Computed values

Compound	System	Functional	Remark	Result
Bi at the [001] Σ13 (320) symmetric tilt grain boundary in fcc Cu	substituting for Cu 1.3 Å from the boundary plane, one solute atom per 0.69 nm²	r2SCAN meta-GGA	this method missed its lab check	segregation energy from a substitutional site in bulk Cu (negative if bound) -0.61 eV
Y at the Cu(111)/α-quartz SiO2(0001) coincidence interface with O-terminated SiO2	one solute atom per 0.66 nm², matched at 4:1 surface cells, rotated by 0°, SiO2 strained by 2.8% and 2.8%	r2SCAN meta-GGA	not checked against measurements; an idealized interface, with no sites tried inside the SiO2; may depend strongly on the coverage	segregation energy from a substitutional site in bulk Cu (negative if bound) (most stable site) -5.37 eV
cobalt at the coincidence-lattice interface of copper (111) with the oxygen-terminated (0001) face of α-phase Al2O3	one solute atom per 0.72 nm², matched at 13:4 surface cells, rotated by 13.9°, Al2O3 strained by -4.2% and -4.2%	r2SCAN meta-GGA	not checked against measurements; an idealized interface, with no sites tried inside the Al2O3; the host has moments that may be an artifact	segregation energy from a substitutional site in bulk Cu (negative if bound) (most stable site) -1.42 eV
Y impurity at the coincidence interface of (111)-oriented Cu and (0001)-oriented Ru	substituting on the most compressed Cu site, one solute atom per 0.72 nm², matched at 13:12 surface cells, rotated by 16.1°, Ru strained by -2.7% and -2.7%	r2SCAN meta-GGA	not checked against measurements; an idealized interface, with no sites tried inside the Ru	segregation energy from a substitutional site in bulk Cu (negative if bound) 0.09 eV